DFT results

formula & symmetry & theory & result \\
\hline
BaMgTe$_{2}$ & R$\bar{3}$m, rhombohedral & r2SCAN+rVV10 & E$_{f}$ -1.48 eV/atom \\
BiSbSe2S2 & Cmc21 & vdW-DF-cx & mass per unit volume 6.06 g/cm^3 \\